## bare monoclinic HfO2(001), Si atom (bonded to N and 3 C; Si-N 1.75 Å, Si-C 1.86 to 1.88 Å) of intact adsorbed SiMe3(NHSiMe3), coverage 0.95 per nm²
PBEsol ΔSCF on r2SCAN+rVV10 geometries results
remark: its lab check passed, but had no case like this; the surface is metastable, as it has a lower form; at best metastable, as a reacted form is lower; a bond of the surface opens
Si 2p3/2 core ionization energy (relative to the vacuum level of the surface with no adsorbate, calibrated using one experimental peak): 105.79 eV

## bare (10-10)-oriented β-Si3N4 surface, surface Si atom (bonded to 3 N, and to P of the adsorbate; 0.2 Å above the adsorbate-free surface's top heavy atom) beside intact adsorbed PH3, coverage 0.76 × 10¹⁴ cm⁻²
PBEsol ΔSCF on r2SCAN+rVV10 geometries results
remark: its lab check passed, but had no case like this
Si 2p3/2 core ionization energy (relative to the vacuum level of the surface with no adsorbate, calibrated using one experimental peak): 107.95 eV
ΔEB(Si 2p3/2) relative to the substrate line: 0.67 eV

## α-quartz SiO2(0001) surface at a geminal hydroxyl coverage of 9.7 nm⁻², surface Si atom (bonded to 4 O, and to C of the adsorbate; 0.9 Å below the adsorbate-free surface's top heavy atom) beside intact adsorbed CH2, coverage 0.70 × 10¹⁴ cm⁻²
HSE06 ΔSCF on r2SCAN+rVV10 geometries results
remark: its lab check passed, but had no case like this; at best metastable, as a reacted form is lower
Si 2p3/2 core ionization energy (relative to the vacuum level of the surface with no adsorbate, calibrated using one experimental peak): 108.05 eV
ΔEB(Si 2p3/2) relative to the substrate line: -0.68 eV

## clean (010) face of orthorhombic NiSi (Pnma, shortest axis b), Si atom (bonded to 2 Cl, and to 2 Si of the surface) of intact adsorbed SiCl2, coverage 0.89 × 10¹⁴ cm⁻²
RPBE ΔSCF on r2SCAN+rVV10 geometries results
remark: its lab check passed, but had no case like this; the thin slab distorts; the surface is metastable, as it has a lower form; at best metastable, as a reacted form is lower
Si 2p3/2 core-level binding energy relative to EF (calibrated against one experimental peak): 100.69 eV
ΔEB(Si 2p3/2) relative to the substrate line: 1.02 eV